We ran r2SCAN+rVV10 on half-Heusler PtLuSb and found that its enthalpy of formation is -0.68 eV atom⁻¹.

We ran r2SCAN meta-GGA on GaZnGeN3 (space group P2_1) and found that its density is 6.07 g cm⁻³, its E_hull (compound itself excluded from the hull) is 4 meV/atom and its E_coh per atom is 4.17 eV atom⁻¹.

When tapiolite iron(II) tantalate is calculated with r2SCAN+U, the total magnetic moment per atom is 0.00 μB per atom.

We ran r2SCAN+rVV10 on Si8BC8P (space group P3m1) and found that its calculated band gap is 0.00 eV.